| Formula | Symmetry | Case | Theory | Remark | Formation energy [eV] |
|---|---|---|---|---|---|
| ZrIn6 | Fm-3m | neutral H interstitial, 28-atom cell, In-rich | PET-OMAD-S (machine-learned potential) | doubtful | 0.48 |
| Mg₃Y₃PtCuAl | No. 143 | neutral Pt self-interstitial (Ptᵢ), 27-atom cell, from the pure elements | SevenNet-l3i5 (machine-learned potential) | doubtful: it relaxed to a cell whose proportions differ from the given one's by over 8% | -1.21 |
| NbMoAg2Al4 | Pmm2 | neutral Mo-on-Al antisite (site 4 of 4), 32-atom cell, from the pure elements | r2SCAN | - | 0.41 |
| ordered PtS₀.₈Se₀.₆Te₀.₆ | No. 156 | neutral Te monovacancy (VTe) (site 2 of 3), 45-atom cell, from the pure elements | rVV10 | - | 1.60 |